With HSEsol, we obtain for the (100) surface of CdZn2SeTe2 (I-4m2) (10.7 Å film) a computed smallest direct gap of 2.002 eV.
With DFT-r2SCAN, we obtain for rhombohedral Pb4MgS2Se3 (11-20) (R3m, #160) (thickness t = 4.2 Å) (remark: doubtful: the cells may differ in a second way, such as a distortion that only some of them made, so their differences needn't come from the stated change) a computed smallest direct gap of 2.386 eV.